First-principles data

According to HSE, H2Sb2HfO6 (space group P-3m1, No. 164) has a theoretical lowest direct band-gap energy E_dir of 4.791 eV.

At the GGA-PBEsol level, ThGeO4 (space group I41/a) shows a theoretical lowest direct band-gap energy E_dir of 4.084 eV.

According to GGA-PBE, Cs4BiNbCl12 (space group R-3m, No. 166) has a theoretical lowest direct band-gap energy E_dir of 0.632 eV.

At the HSE level, a two-dimensional (2D) nanosheet of SnSSe shows a theoretical lowest direct band-gap energy E_dir of 1.697 eV.